Simulation summary

Cd$_2$Hg$_2$SeTe$_3$ (space group R3m) by GGA-PBEsol => lowest optical phonon at the zone centre (negative if imaginary) 18.98 cm⁻¹, mean lattice thermal conductivity at 300 K 1.584 W/(m K), lattice thermal conductivity across the c axis at 300 K 1.827 W/(m K), mean lattice thermal conductivity at 300 K with a single isotope of each element 1.593 W/(m K)
WNi$_3$ (space group Pm$\bar{3}$n) by PET-OMat-S (machine-learned potential) => lowest optical phonon at the zone centre (negative if imaginary) 99.77 cm⁻¹